Simulation summary

At the r2SCAN meta-GGA level, C3Ge2Si [P3m1, #156] shows a frequency of the lowest Γ-point optical mode (negative values denote imaginary frequencies) of 147.2 1/cm, an average κ_L at 300 K of 193.8 W/m·K, a κ_ph(300 K) perpendicular to the c axis of 213.0 W/m·K, a κ_ph ∥ c at 300 K of 155.3 W/m·K and a Tr(κ_L)/3 at 300 K with zero isotopic mass variance of 344.0 W/m·K.
According to r2SCAN meta-GGA, KNaSe [P4/nmm, #129] has an electron effective mass m* of 0.28 m₀.
According to rev-vdW-DF2, ordered Ba0.5Sr0.5Pb2Te3 [C2/m, #12] has a volume of 37.5 A^3/atom.
According to HSE06 hybrid DFT, ordered IrIn0.5Ga0.5 [P4/mmm, #123] has a compression modulus of 222 GPa.